Formula & Symmetry & Functional & Perceptual lightness L* & a* coordinate in CIELAB color space & b* & Chroma in the CIE L*a*b* colour space \\
\hline
Bi2IrZr6 & P-62m, hexagonal & r²SCAN & 78 & -1 & 5 & 6 \\
GaZn2Ca2 & C2/c, monoclinic & r²SCAN & 85 & 2 & 6 & 6 \\
Ti4TaMn5 & P4/mmm & r²SCAN & 76 & 0.00 & -3 & 3 \\
Al3Pd2Co & P4/mmm, tetragonal & r²SCAN & 69 & 13 & 13 & 19 \\
BiIn3Pd4Ba2 & P-4m2, tetragonal & r²SCAN & 84 & -1 & 23 & 23 \\
CuZr6C4 & Cmcm, orthorhombic & r²SCAN & 70 & 1 & 0.00 & 1 \\
AuLa2Te & Cmcm, orthorhombic & r2SCAN+rVV10 & 62 & 8 & 13 & 15 \\
AlRu2La2 & Immm, orthorhombic & r²SCAN & 78 & 1 & -4 & 5 \\
GaZn2CaGe & Imm2, orthorhombic & r²SCAN & 78 & -2 & -7 & 7 \\
AgPtCa6 & Amm2, orthorhombic & r²SCAN & 86 & -2 & 11 & 11 \\
Zn2MgCa2 & C2/c, monoclinic & r²SCAN & 92 & -2 & 6 & 6 \\
In2Ca3Si4 & C2/m, monoclinic & r²SCAN & 77 & 3 & -1 & 3 \\
VAlB4 & P6/mmm & r²SCAN & 79 & -3 & 6 & 7 \\
Mo4W3V4 & C2/m, monoclinic & r²SCAN & 80 & 1 & 1 & 1 \\
PdRu4Sc5 & P4/mmm, tetragonal & r²SCAN & 71 & -1 & 3 & 4 \\
BaZnIn & P-6m2 & r²SCAN & 69 & 8 & 3 & 9 \\